First-principles data

HfZrTiN3 (Imm2, orthorhombic), -1.6% uniaxial deformation along [100] by PET-OMAD-S (machine-learned potential) => E(ε) − E(0) 2.861 meV per atom, tension-positive uniaxial stress -5.386 GPa